Calculated properties

| Formula | Symmetry | Case | Method | Theoretical bandgap energy [eV] | experiment |
|---|---|---|---|---|---|
| BaTiV$_{2}$O$_{8}$ | I$\bar{4}$m2 | - | HSE06 | 2.90 | - |
| Ti$_{3}$Mo$_{3}$Al$_{4}$ | Amm2 | [001]–[100] shear strain: +2.25% | LDA | 0.00 | - |
| Ge2CO2 | I-4m2 | -2% biaxial strain in the (001) plane | HSE06@PBE | 2.85 | - |
| Al$_{2}$SeS | - | freestanding sheet | HSE06 | 2.83 | - |
| Al8P3As5 | R3m | - | r²SCAN | 1.63 | - |
| ScGaO$_{3}$ | R32 | R32-ordered, unlike-pair fraction 12% | HSE06 | 5.60 | - |
| PbZrO$_{3}$ | I4/m | in the PbTiO$_{3}$ lattice | r²SCANh | 3.00 | - |
| HfSiO4 | Cmmm | at 1.5 GPa | TPSS | 2.13 | HfSiO4 (amorphous) at ambient pressure: band gap 6.0 eV |